At the DFT (r2SCAN) level, Ti on Si's site with added H near the interface of nitrided SiO2 on the polar faces of 4H-SiC (3.1 Å into the 4H-SiC from interface 1, the Si face, (0001), of 4H-SiC against nitrided SiO2) (remark: one site in one model; one charge is only metastable; its depth differs with its charge; not checked against measurements) shows an ε(-1/-2) − E_VBM, 4H-SiC of 2.81 eV.